Computed values

the first transition state in the aqueous cleavage of the Sn-O bond of Sn(CH3)(OH)2-OSn(OH)2CH3 (a cluster model of a tin-oxo resist) by HCl, 3 further explicit waters, etchant at 1 mol/L, its parts already together, a path on which the metal first binds the new group; at this point: Sn-Cl forms
functional: B3LYP-D4/C-PCM
Sn–O distance to the leaving group: 2.052 Å
absolute value of the imaginary frequency: 43 cm-1
Sn-Cl distance (forming bond): 3.243 Å
attack angle relative to the bond to the leaving group: 141 degrees

the first transition state in the aqueous cleavage of the Sn-O bond of Sn(OH)F2-OSn(OH)3 (a cluster model of SnO2) by HF with H3O⁺, 3 further explicit waters, etchant at 1 mol/L, its parts already together, a path on which the metal first binds the new group; at this point: Sn-F forms and H transfer
functional: B3LYP-D4/C-PCM
remark: the vibrations don't confirm a saddle
Sn–O distance to the leaving group: 2.120 Å
Sn-F distance (forming bond): 3.362 Å
attack angle relative to the bond to the leaving group: 91 degrees

second intermediate in the aqueous cleavage of the Sn-O bond of SnF3-OSi(OH)3 (a cluster model of a silicate of Sn) by H2O2 (keeping its O-O bond), 3 further explicit waters, etchant at 1 mol/L, a path on which the metal first binds the new group; at this point: with the bond whole and a new group other than water on the metal
functional: B3LYP-D4/C-PCM
Sn–O distance to the leaving group: 2.175 Å